DFT results

Au6In2Ag (space group C2/m, monoclinic) by r2SCAN → volume 19 Å³/atom
Sr2CdGeN (space group P21/m, monoclinic), on the lattice of Sr2ZnGeN by r2SCAN → elastic Debye temperature 268.2 K
indium selenobromide (space group P3m1, trigonal) by r2SCAN+D3(BJ) → calculated band gap 2.1 eV
TiW3S4Se4 (space group P3m1) by GAM (remark: doubtful: it includes the strain energy of another functional's geometry) → formation energy -0.3 eV/atom
ordered MnS0.25Se0.75 (space group Amm2, orthorhombic) by r2SCAN (remark: not the ground state) → volume 25 Å³/atom
Ba4Fe (space group Pm-3m, cubic) by HISS → lowest optical phonon at the zone centre (negative if imaginary) 31.77 cm⁻¹
zinc(II) chloride, 2D sheet, -0.75% biaxial strain in its plane by r2SCAN → energy relative to the unstrained cell 1.516 meV/atom, mean in-plane stress, positive in tension -0.520 N/m
Ta2IrCo3Ni2 (space group Cmmm, orthorhombic) by HSE06 (remark: without LO-TO splitting) → highest zone-center phonon frequency 268 cm-1